At the RPBE on rescaled r2SCAN geometries level, an unsupported (111) film with a thickness of 1.07 nm, made of cubic Sc-Al compound ScAl (space group Pm3̄m) (11 atomic layers, Al-terminated on both sides, T = 300 K, transport along [12̄1]) (remark: not checked against measurements) shows a ballistic conductance per width (Fermi level shifted by -0.2 eV) of 3.52 G₀/nm, a ballistic conductance per width (Fermi level shifted by -0.1 eV) of 3.75 G₀/nm, a ballistic conductance per width (Fermi level shifted by +0.1 eV) of 3.69 G₀/nm and a ballistic conductance per width (Fermi level shifted by +0.2 eV) of 1.89 G₀/nm.

According to HSE06, a-ZrO₂/a-SiO₂ interface with a nearby oxygen vacancy (site with 2 Si and 1 Zr neighbors in amorphous SiO₂, 1.4 Å away from interface 2) (remark: one site in one model) has a net spin moment (charge state 0) of 0.00 μB and a shortest distance across the vacancy, Si-Zr (charge state 0) of 2.90 Å.

At the HSE06 + one-dimensional multiphonon theory level, Ru substituting for Ti (RuTi) in rutile titanium(IV) oxide (space group P4₂/mnm) (net spin moment: 1 μB for charge -1, 0 μB for charge -2) (remark: depends on the cell's size; other routes probably dominate; such values missed their lab check badly, and real capture can be far faster) shows a direct multiphonon capture cross-section at 300 K (electron capture at charge -1) of 1.7e-18 cm², a direct multiphonon capture cross-section at 150 K (electron capture at charge -1) of 2.2e-18 cm², a direct multiphonon capture cross-section at 450 K (electron capture at charge -1) of 1.5e-18 cm², a direct multiphonon capture coefficient at 300 K (electron capture at charge -1) of 2.2e-11 cm³/s and an activation energy of the capture cross-section near 300 K (electron capture at charge -1) of -0.01 eV.

According to harmonic transition-state theory on RPBE//rev-vdW-DF2, H atom transfer from adsorbed CH₃N(CH₃)CH₂CHNCH₂ to the Al-terminated NiAl(100) surface, leaving CH₃N(CH₃)CH₂CHNCH* has a log10 of the forward rate constant in s⁻¹ (200 °C) of 8.8, a log10 of the forward rate constant in s⁻¹ (300 °C) of 9.5, a log10 of the forward rate constant in s⁻¹ (400 °C) of 10.0 and a log10 of the backward rate constant in s⁻¹ (300 °C, per site at unit coverages) of 8.2.

At the r²SCAN level, an O atom (bonded to 3 In; 2.90 Å from the defect) at an O vacancy holding one H (charge -1; as H on metal; the missing O was bonded to 3 In and 1 Zn; nearest metals In at 1.7 Å, Zn at 1.7 Å, In at 2.1 Å, In at 2.5 Å and Ga at 3.6 Å) in amorphous InGaZnO4 (remark: such values missed their lab check; a learned potential made the glass; it may ionize in a larger cell; metals trap two of the electrons, and in HSE06 such forms are almost never as stable as charge +1) shows a quadrupole coupling C_Q of ¹⁷O of 4.76 MHz and a field-gradient asymmetry η of 0.65.

At the RPBE-D3(0) on r2SCAN+rVV10 geometries level, one F atom on free-standing graphene with a four-atom hole (one C and its three neighbours) whose 6 rim atoms each carry one H (at the saddle point for passage through the sheet) shows a net spin moment of 1 μB.

According to HISS, interstitial Si near the interface of HfO2/SiO2 on Si(001) (1.3 Å into the amorphous HfO2 from interface 2, the first interface of SiO2 with HfO2, bonded to 1 Hf + 3 O at charge +2, bonded to 3 O + 1 Si at charge 0) (remark: one site in one model; one charge is only metastable; includes a wider rearrangement of the stack; its depth differs with its charge; the same calculation in HSE06 missed its lab check) has a transition level above valence band of Si (+1/0) of 1.50 eV.

According to r2SCAN ΔSCF on r2SCAN+rVV10 geometries, a C atom (in C8H21N2Sn; bonded to 3 C and Sn) of the adsorbed product of the step O-H* + Sn(tBu)(NMe2)3 → O-Sn(tBu)(NMe2)2* + HNMe2 on silanol-terminated SiO₂ (α-cristobalite, (101) face) with 4.9 single ≡Si–OH sites per nm² (adsorbed at a surface density of 0.61 × 10¹⁴ per cm²) (remark: not checked against measurements; the product may have lower forms) has a core-level C 1s binding-energy shift (relative to C bonded to 3 C and Sn in gaseous Sn(tBu)(NMe2)3) of 0.73 eV, an initial-state part of the C 1s shift (relative to C bonded to 3 C and Sn in gaseous Sn(tBu)(NMe2)3) of 1.34 eV and a final-state (screening) part of the C 1s shift (relative to C bonded to 3 C and Sn in gaseous Sn(tBu)(NMe2)3) of -0.61 eV.